compound  space group  case  functional  remark  result
Pt1 Ru1  P4/nmm  neutral missing platinum atom (VPt), calculated in a cell of 36 atoms  DFT (PBEsol)  -  average DOS within approximately ±0.4 eV of the Fermi level 0.975 states/eV per atom
Co1 Si4 Ti1  R-3m  -  DFT (PBEsol)  -  stiffness matrix element C33 332.5 GPa; stiffness matrix element C44 125.0 GPa; VRH Poisson's ratio 0.274; polycrystalline longitudinal elastic wave velocity v_l 7.766 km/s; speed of sound (shear waves, polycrystal) 4.335 km/s; elastic Debye temperature θ_D 592.2 K
Al6 Ni1 Zn2  P31m  -  DFT-LDA  -  average DOS within approximately ±0.4 eV of the Fermi level 0.311 states/eV per atom
Co8 Fe1 Ru1 Zr2  P-4m2  -  SOGGA11  -  average DOS within approximately ±0.4 eV of the Fermi level 1.411 states/eV per atom; spin polarisation of the electronic states near the Fermi level -49.52 %; max. atomic spin moment m_s 2.797 Bohr magnetons
As2 Ga3 In1 N2  Pm  -  OFR2  -  average DOS within approximately ±0.4 eV of the Fermi level 0.096 states/eV per atom
S1 Sb2 Y3 (10-10) surface  P-3m1  10.8 Å thin film  HSE06 hybrid DFT  -  average DOS within approximately ±0.2 eV of the Fermi level 0.487 states/eV per atom
TiCo2Al2  R3m  -  DFT (PBEsol)  -  cell volume per atom 13.0 Å3/atom
MnPtSe2S2  P2/m  -  r2SCAN+rVV10  not the ground state  ΔE_f -0.59 eV/atom
Co1 Ti2 Zn1  P4/mmm  nickel replacing zinc (NiZn), 1/8 substitution  r2SCAN+rVV10  doubtful: the cells may be in different spin or electronic states, so their differences needn't come from the stated change  energy of substitution -2.42 eV
Cu3PS2Se2  Pmn21  Te substituting for Se (site 1 of 2), 1 in 8  DFT (PBEsol)  -  energy of substitution 0.63 eV
Hf3ZrFe4Cu2  P1  -  DFT-LDA  doubtful: it includes the strain energy of another functional's geometry  energy of mixing ΔE_mix (reference states: Zr2Fe2Cu and Hf2Fe2Cu, both in space group C2/c) 0.963 meV atom⁻¹
As1 Pd8 Zn2  Immm  neutral missing zinc atom (VZn), 33-site supercell, all Δμ = 0 relative to the elemental phases  DFT (PBEsol)  -  energy of formation 2.73 eV